Sr4HfTiZr2O12 (P4/m)
functional: PBEsol+U
remark: doubtful
CBM effective mass: 0.75 m_0

Na4Se5S (Cm)
functional: LDA
CBM effective mass: 0.31 m_0

ordered InSe0.5S0.5 (P3m1, No. 156), free-standing 2D crystal, 4-layer
functional: vdW-DF-C09
CBM effective mass: 0.16 m_0

YCl3 (C2/m), sheet, 1 layer
functional: LDA
CBM effective mass: 1.64 m_0

ordered Mg0.5Zn0.5SnO3 (R3, No. 146)
functional: PBEsol
CBM effective mass: 0.22 m_0

In2ScAlO6 (R3, No. 146)
functional: r²SCAN
CBM effective mass: 0.35 m_0

BaH2GeO4 (I-42d, No. 122)
functional: WC
CBM effective mass: 0.42 m_0

Zr3Si3N8 (Pm, No. 6)
functional: PW91
remark: doubtful
CBM effective mass: 0.93 m_0